Calculated properties

At the PET-OMat-S (machine-learned potential) level, Ga₄LaNiRh₂ (R-3m) shows an energy of formation of -0.6 eV per atom.
According to mBEEF, Sn2Si3C4Ge (Imm2) (remark: doubtful: it includes the strain energy of another functional's geometry) has an energy of formation of 0.4 eV per atom.
According to MS1, GaPt₂Si (P2₁/m) (remark: doubtful: it includes the strain energy of another functional's geometry) has an energy of formation of -0.7 eV per atom.
At the TM level, Ta2PtPd4 (C2/m) (remark: doubtful: it includes the strain energy of another functional's geometry) shows an energy of formation of -0.5 eV per atom.
At the MS-B86bl level, B₇CNb₄ (P-6m2) shows an energy of formation of -0.5 eV per atom.
According to DFT-PBEsol, SnGe2 (Imma) has an energy of formation of 0.1 eV per atom.
According to DFT (r2SCAN), Mo₃Pt₈W (C2/m) has an energy of formation of -0.4 eV per atom.
According to SevenNet-l3i5 (machine-learned potential), an atomically thin sheet of HfTe₅ (Cm) (1 layer) (remark: doubtful: it includes the strain energy of another functional's geometry) has an energy of formation of -0.4 eV per atom.
According to DFT (r2SCAN), NiPt₄U (F-43m) has an energy of formation of -0.4 eV per atom.
According to rVV10, an atomically thin sheet of Br₆Mn₂Pb (C2/m) (1 layer) has an energy of formation of -1.0 eV per atom.
According to DFT (LDA), AsMgNi₅P (C2/c) (remark: doubtful: it includes the strain energy of another functional's geometry) has an energy of formation of -0.4 eV per atom.
At the r2SCAN+rVV10 level, Al₄Ni₂PtRu (P4mm) shows an energy of formation of -0.8 eV per atom.